Calculated properties

## H₂O/IrO₂(110), clean surface, coverage 0.83 per nm², intact
vdW-DF2 results
remark: the thin slab distorts
closest bonding distance of adsorbate O to surface Ir: 2.19 Å

## NMe3 adsorbed on hydroxylated monoclinic HfO2(-111), with 2.3 terminal OH and 2.3 bridging OH per nm², coverage 0.76 per nm², intact
ωB97M-V//r2SCAN+rVV10 results
remark: not checked against measurements
binding energy to the surface (negative if bound): -1.52 eV

## wurtzite GaN (P6₃mc, no. 186), N vacancy complexed with Fe at the Ga position, charge 0, spin 2, about Cs symmetry, nucleus: Ga with 3 N at 1.94 to 1.96 Å, 3.05 Å from the atom with the most spin, mean of 2 alike
HSE06 results
remark: the isotropic part lacks core polarization
smallest-magnitude principal value of the ⁶⁹Ga hyperfine tensor: -3.04 MHz
⁶⁹Ga principal hyperfine coupling constant (second largest in magnitude): -3.42 MHz
principal value of A(⁶⁹Ga) with the greatest magnitude: -3.82 MHz

## Si2ON2 (Cmc21), interstitial Pd
DD-RSH-CAM results
remark: a lower state may be missing; a further charge may be stable; this method missed its lab check
highest thermodynamically stable charge state: 2 e

## a-InGaZnO₄ cooled at a rate of 270 × 10¹² K/s, O atom (neighbours Ga at 1.82 Å (which has 4 O), In at 2.02 Å (6 O), Zn at 2.06 Å (5 O)), defect-free, quenched sample 3, 1 eV broadening, energy scale calibrated to ZnO's measured peak
r2SCAN with half a core hole results
remark: not checked against measurements; a learned potential made the glass
cross section at the 1st of 4 maxima in the O K-edge NEXAFS spectrum: 0.86 Mb
O K-edge absorption cross section at the 2nd of 4 peaks: 0.99 Mb
photoabsorption cross-section σ at the 3rd of 4 O K-edge peaks: 0.85 Mb
O K-edge XAS peak cross-section (peak 4 of 4): 0.46 Mb

## Si0.5Ge0.5(100), with OH on each dimer's Si and H on its Ge, on alternate sides of the row, after replacing 2.4 OH per nm² by F, reaction OH(surface) + HF(g) → F(surface) + H2O(g), 1.23 nm² cell
RPBE//r2SCAN+rVV10 results
remark: r2SCAN+rVV10 missed its lab check on metals; one random arrangement of the alloy
ΔEr averaged over coverage from 0 to this value: -0.45 eV
mean differential reaction energy over the coverage step from 1.6 per nm² to this coverage: -0.46 eV

## amorphous ternary oxide containing indium and gallium in a mole ratio of 2 to 1, O atom (bonded to 2 In and 2 Ga; 3.19 Å from the defect) at interstitial H (charge -1; as a hydroxyl; nearest metals In at 2.4 Å, In at 2.6 Å, In at 2.7 Å, In at 2.8 Å and Ga at 3.1 Å)
r2SCAN results
remark: not checked against measurements; a learned potential made the glass; metals trap two of the electrons, and in HSE06 such forms are almost never as stable as charge +1; without the cell's charged background, about 0.2 eV higher per unit of positive charge; with the core hole its sign may differ
initial-state O 1s core-level binding energy shift relative to the O average in the defect-free film: 0.30 eV
initial-state chemical shift of the O 1s XPS binding energy from the same atom's defect-free value: 0.41 eV

## β-Si₃N₄, Cr at the Si position, charge +1, spin 1/2, about Cs symmetry, nucleus: Cr with 4 N at 1.77 to 1.79 Å, part of the defect and with the most spin
DD-PBE0 on HSE06 geometries results
spin-up minus spin-down electron count in the atom's Voronoi cell: 1.175 electrons